crystal	symmetry	system	theory	remark	result
Si(110) with a single hydrogen atom chemisorbed on each first-layer silicon atom	-	etch step (*Si)(*SiH)SiBr2 + HBr(g) → (*SiH)SiBr3 + *SiH (HBr breaking the Si-Si back bond; once the site has reacted with 1 HBr), 1.25 nm² cell	r²SCAN+rVV10	-	change in outward dipole moment per cell from the initial surface to the transition state 0.30 e Å; Hirshfeld atomic charge q(Br) of the reacting atom at the TS 0.09 e; Hirshfeld atomic charge q(H) of the reacting atom at the TS 0.04 e; change in outward dipole moment per cell from the initial surface to the adsorbed products -0.05 e Å
HfO2	Pca21	complex formed by an oxygen monovacancy and a scandium dopant on a hafnium site, charge +2, spin 1/2, on the O site with 3 Hf at a mean 2.10 Å, about C1 symmetry, nucleus: O with 3 Hf at 2.03 to 2.26 Å, 2.54 Å from the atom with the most spin	DD-PBE0 on HSE06 geometries	the electron may be partly the host's own	Fermi contact hyperfine coupling a_iso of ¹⁷O -16.0 MHz; axial component of the ¹⁷O hyperfine tensor, (A∥ − A_iso)/2 -19.9 MHz; Voronoi spin population of the atom 0.117 electrons